Simulation summary

DFT (PBEsol) gives Co2AgAl3 (space group P4/mmm) a lowest ω<sub>opt</sub>(Γ) (< 0 if imaginary) of 76.55 1/cm, a phonon-limited basal-plane resistivity at 300 K of 12.21 μΩ cm, a phonon contribution to the c-axis resistivity at 300 K of 9.814 μΩ cm, a λ<sub>ep</sub> of 0.193 and an average distance an electron travels between collisions at 300 K of 15.79 nm. DFT (r2SCAN) gives Y2Ti2SiGe (space group Imma) a mass per unit volume of 4.982 g/cm^3, a mean NN distance of 2.797 Å, a lattice parameter along the a axis of 5.725 Å, a b lattice parameter of 5.726 Å, a unit-cell edge length c of 15.22 Å and an average distance between Ge and its 9 nearest neighbours of 2.888 Å.